Computed values

## reaction [MoO2(OH)2(H2O)] + C4H6O5 ⇌ [MoO2(C4H4O5)(H2O)2] + H2O in aqueous solution, ligand, in any protonation state: L-malate
PBE0-D3(BJ)/SMD//B3LYP-D4 with no outer waters results
remark: not checked against measurements, and ωB97M-V/SMD's mean absolute error on binding constants is 8.1 log units
log K at 25 °C: 1.4

## the gas-phase reaction GaH3(C2H4) → GaH3 + C2H4
ωB97M(2)//PBE0-D3(BJ) results
remark: this method missed its lab check; a ligand is only loosely held
ΔH_diss(298 K) of the bond: 35.3 kJ/mol